First-principles data

compound & space group & system & functional & remark & result \\
\hline
ScSi (scandium monosilicide) & Cmcm, no. 63 & 0.2 at% Sc above stoichiometry & r²SCAN + transition-state theory with r²SCAN vibrations & this method missed its lab check on diffusion in compounds; a lower path may exist & Arrhenius activation energy at 300 °C of the net-transport (not tracer) diffusivity of whole formula units (along a) 4.42 eV; log10 of the net-transport (not tracer) diffusivity of whole formula units in cm²/s at 100 °C (along a) -60.9; log10 of the net-transport (not tracer) diffusivity of whole formula units in cm²/s at 300 °C (along a) -40.1; log10 of the net-transport (not tracer) diffusivity of whole formula units in cm²/s at 400 °C (along a) -34.3; prefactor of the net-transport (not tracer) diffusivity of whole formula units (along a) 0.07 cm²/s; activation volume of the net-transport (not tracer) diffusivity of whole formula units (along a) 1.35 atomic volumes \\
Ni₂Si (dinickel silicide) & Pnma, no. 62 & stoichiometric composition & r²SCAN + transition-state theory with r²SCAN vibrations & this method missed its lab check on diffusion in compounds; a lower path may exist & Arrhenius activation energy at 300 °C of the net-transport (not tracer) diffusivity of whole formula units (along a) 2.83 eV; log10 of the net-transport (not tracer) diffusivity of whole formula units in cm²/s at 100 °C (along a) -39.9; log10 of the net-transport (not tracer) diffusivity of whole formula units in cm²/s at 300 °C (along a) -26.6; log10 of the net-transport (not tracer) diffusivity of whole formula units in cm²/s at 400 °C (along a) -22.9; prefactor of the net-transport (not tracer) diffusivity of whole formula units (along a) 0.02 cm²/s; activation volume of the net-transport (not tracer) diffusivity of whole formula units (along a) 1.29 atomic volumes \\
NiSi & Pnma & 0.2 at.% excess Ni & r²SCAN + transition-state theory with r²SCAN vibrations & this method missed its lab check on diffusion in compounds; a lower path may exist & Arrhenius activation energy at 300 °C of the net-transport (not tracer) diffusivity of whole formula units (along c) 2.49 eV; log10 of the net-transport (not tracer) diffusivity of whole formula units in cm²/s at 100 °C (along c) -33.7; log10 of the net-transport (not tracer) diffusivity of whole formula units in cm²/s at 300 °C (along c) -22.2; log10 of the net-transport (not tracer) diffusivity of whole formula units in cm²/s at 400 °C (along c) -18.9; prefactor of the net-transport (not tracer) diffusivity of whole formula units (along c) 0.5 cm²/s; activation volume of the net-transport (not tracer) diffusivity of whole formula units (along c) 0.44 atomic volumes \\
LuSi (lutetium monosilicide) & Cmcm, no. 63 & 0.2 at% Lu above stoichiometry & PBEsol + transition-state theory with r²SCAN vibrations & the same calculation in r2SCAN missed its lab check on diffusion in compounds; a lower path may exist & Arrhenius activation energy at 300 °C of the net-transport (not tracer) diffusivity of whole formula units (along b) 4.84 eV; log10 of the net-transport (not tracer) diffusivity of whole formula units in cm²/s at 100 °C (along b) -65.9; log10 of the net-transport (not tracer) diffusivity of whole formula units in cm²/s at 300 °C (along b) -43.1; log10 of the net-transport (not tracer) diffusivity of whole formula units in cm²/s at 400 °C (along b) -36.8 \\
HfAl & Cmcm, no. 63 & stoichiometric composition & PBEsol + transition-state theory with r²SCAN vibrations & the same calculation in r2SCAN missed its lab check on diffusion in compounds; a lower path may exist & Arrhenius activation energy at 300 °C of the net-transport (not tracer) diffusivity of whole formula units (along c) 4.00 eV; log10 of the net-transport (not tracer) diffusivity of whole formula units in cm²/s at 100 °C (along c) -54.8; log10 of the net-transport (not tracer) diffusivity of whole formula units in cm²/s at 300 °C (along c) -35.9; log10 of the net-transport (not tracer) diffusivity of whole formula units in cm²/s at 400 °C (along c) -30.7 \\
Al₂Ca & Fd3̄m, no. 227 & 0.2 at% Al above stoichiometry & PBEsol + transition-state theory with r²SCAN vibrations & the same calculation in r2SCAN missed its lab check on diffusion in compounds; a lower path may exist & Arrhenius activation energy at 300 °C of the net-transport (not tracer) diffusivity of whole formula units 2.50 eV; log10 of the net-transport (not tracer) diffusivity of whole formula units in cm²/s at 100 °C -31.3; log10 of the net-transport (not tracer) diffusivity of whole formula units in cm²/s at 300 °C -21.6; log10 of the net-transport (not tracer) diffusivity of whole formula units in cm²/s at 400 °C -18.3 \\
Al₃Ti (titanium trialuminide) & I4/mmm, no. 139 & tetragonal D0_22, Al excess of 0.2 at.% & PBEsol + transition-state theory with r²SCAN vibrations & the same calculation in r2SCAN missed its lab check on diffusion in compounds & Arrhenius activation energy at 300 °C of the net-transport (not tracer) diffusivity of whole formula units (in the basal plane) 3.24 eV; log10 of the net-transport (not tracer) diffusivity of whole formula units in cm²/s at 100 °C (in the basal plane) -45.3; log10 of the net-transport (not tracer) diffusivity of whole formula units in cm²/s at 300 °C (in the basal plane) -30.1; log10 of the net-transport (not tracer) diffusivity of whole formula units in cm²/s at 400 °C (in the basal plane) -25.8 \\
Al₃Ni & Pnma, no. 62 & 0.2 at% Ni above stoichiometry & RPBE + transition-state theory with r²SCAN vibrations & the same calculation in r2SCAN missed its lab check on diffusion in compounds; leaves out a mechanism that could be faster; a lower path may exist & Arrhenius activation energy at 300 °C of the net-transport (not tracer) diffusivity of whole formula units (along b) 1.63 eV; log10 of the net-transport (not tracer) diffusivity of whole formula units in cm²/s at 100 °C (along b) -23.9; log10 of the net-transport (not tracer) diffusivity of whole formula units in cm²/s at 300 °C (along b) -16.2; log10 of the net-transport (not tracer) diffusivity of whole formula units in cm²/s at 400 °C (along b) -14.1 \\
Ni3Si & Pm-3m & 0.2 at.% excess Ni & r²SCAN + transition-state theory with r²SCAN vibrations & this method missed its lab check on diffusion in compounds; uses lower magnetic states in which it wasn't relaxed & Arrhenius activation energy at 300 °C of the net-transport (not tracer) diffusivity of whole formula units 3.27 eV; log10 of the net-transport (not tracer) diffusivity of whole formula units in cm²/s at 100 °C -46.0; log10 of the net-transport (not tracer) diffusivity of whole formula units in cm²/s at 300 °C -30.6; log10 of the net-transport (not tracer) diffusivity of whole formula units in cm²/s at 400 °C -26.3; prefactor of the net-transport (not tracer) diffusivity of whole formula units 0.01 cm²/s; activation volume of the net-transport (not tracer) diffusivity of whole formula units 0.90 atomic volumes \\
Al₃Lu & Pm3̄m, no. 221 & 0.2 at% Al above stoichiometry & r²SCAN + transition-state theory with r²SCAN vibrations & this method missed its lab check on diffusion in compounds; a lower path may exist & Arrhenius activation energy at 300 °C of the net-transport (not tracer) diffusivity of whole formula units 3.72 eV; log10 of the net-transport (not tracer) diffusivity of whole formula units in cm²/s at 100 °C -51.1; log10 of the net-transport (not tracer) diffusivity of whole formula units in cm²/s at 300 °C -33.6; log10 of the net-transport (not tracer) diffusivity of whole formula units in cm²/s at 400 °C -28.7; prefactor of the net-transport (not tracer) diffusivity of whole formula units 0.1 cm²/s; activation volume of the net-transport (not tracer) diffusivity of whole formula units 1.60 atomic volumes \\
Al₃Nb (niobium trialuminide) & I4/mmm, no. 139 & stoichiometric, D0_22 structure & PBEsol + transition-state theory with r²SCAN vibrations & the same calculation in r2SCAN missed its lab check on diffusion in compounds; leaves out a mechanism that could be faster; a lower path may exist & Arrhenius activation energy at 300 °C of the net-transport (not tracer) diffusivity of whole formula units (in the basal plane) 4.70 eV; log10 of the net-transport (not tracer) diffusivity of whole formula units in cm²/s at 100 °C (in the basal plane) -63.1; log10 of the net-transport (not tracer) diffusivity of whole formula units in cm²/s at 300 °C (in the basal plane) -41.0; log10 of the net-transport (not tracer) diffusivity of whole formula units in cm²/s at 400 °C (in the basal plane) -34.8 \\
Cu₃Al & Pmmn, no. 59 & exact stoichiometry, axes chosen so that b > a & RPBE + transition-state theory with r²SCAN vibrations & the same calculation in r2SCAN missed its lab check on diffusion in compounds; leaves out a mechanism that could be faster; a lower path may exist & Arrhenius activation energy at 300 °C of the net-transport (not tracer) diffusivity of whole formula units (along b) 1.82 eV; log10 of the net-transport (not tracer) diffusivity of whole formula units in cm²/s at 100 °C (along b) -25.6; log10 of the net-transport (not tracer) diffusivity of whole formula units in cm²/s at 300 °C (along b) -17.0; log10 of the net-transport (not tracer) diffusivity of whole formula units in cm²/s at 400 °C (along b) -14.6 \\